[r2SCAN+D3(BJ)] 6H-PbI2, two-dimensional crystal, 3L: energy of cleavage = 0.17 J m⁻²
[PET-OMat-S+D3(BJ) (machine-learned potential)] Hf2 S6 Sn1 (space group P-31m), two-dimensional crystal, 3L: energy of cleavage = 0.38 J m⁻²
[HSE06+D3] At1 La1 O1 (space group P4/nmm), two-dimensional crystal, 2L: energy of cleavage = 0.20 J m⁻²
[r2SCAN+rVV10] Mn1 S4 Ti1 (space group P2/m), two-dimensional crystal, 1 monolayer: energy of cleavage = 0.30 J m⁻²
[rVV10] S1 Te1 Ti1 (space group R-3m), two-dimensional crystal, 2L: energy of cleavage = 0.42 J m⁻²
[r2SCAN+D3(BJ)] Se6 Sn2 Ta1 (space group C2/m), two-dimensional crystal, 1 monolayer: energy of cleavage = 0.31 J m⁻²
[rVV10] C1 Nb2 Se2 (space group P-3m1), two-dimensional crystal, 1 monolayer: energy of cleavage = 0.50 J m⁻²
[r2SCAN+D3(BJ)] Bi1 Cl1 Te1 (space group P63mc), two-dimensional crystal, 2L: energy of cleavage = 0.31 J m⁻²
[r2SCAN+D3(BJ)] S8 Sn3 Ta1 (space group C2/m), two-dimensional crystal, 2L: energy of cleavage = 0.31 J m⁻²
[r2SCAN+D3(BJ)] Se1 Ta2 (space group P4/nmm), two-dimensional crystal, 2L: energy of cleavage = 0.76 J m⁻²
[r2SCAN+rVV10] 1T'-WTe2 (space group P21/m), two-dimensional crystal, 3L: energy of cleavage = 0.36 J m⁻²
[rVV10] Ca1 I4 Sr1 (space group P2/m), two-dimensional crystal, 1 monolayer: energy of cleavage = 0.22 J m⁻²
[r2SCAN+rVV10] Mo1 Pt2 Se8 V1 (space group P2), two-dimensional crystal, 2L: energy of cleavage = 0.41 J m⁻²
[rVV10] C5 Ge2 Si3 (space group Imm2), two-dimensional crystal, 1 monolayer (remark: doubtful): energy of cleavage = 0.47 J m⁻²
[rev-vdW-DF2] Pt1 S10 Sn4 (space group C2/m), two-dimensional crystal, 1 monolayer: energy of cleavage = 0.29 J m⁻²
[rVV10] Hf2Zr2TiSe10 (space group Cm), sheet, 2 layers: energy of cleavage = 0.42 J m⁻²